## ordered Cd0.75Hg0.25S0.5Se0.25Te0.25 in Amm2
PBEsol results
V/N: 28.0 Å3/atom

## ordered LaAs0.2P0.6Sb0.2 in Cm
PBEsol results
V/N: 28.3 Å3/atom

## V6RhNi in Pm-3
r²SCAN results
V/N: 12.9 Å3/atom

## Mg2Pb3S3Se2 in R-3m
PBEsol results
V/N: 23.5 Å3/atom